the study of doping limits (r2SCAN, against HSE06's band edges) gives Ba₂InO₃Cl [P4/nmm, #129] a depth of the n-type pinning level below the bottom of the conduction band of 0.32 eV and a p-type Fermi level limit above Ev of 0.56 eV. LDA against the same structure relaxed again predicts that Ta [Im-3m] (compare: structure) has a LDA energy relative to the lower-energy structure reported for its trial of -28 meV per atom.